Computed values

When half-Heusler HfNiSi is calculated with HSE06, the computed bandgap energy is 0.87 eV.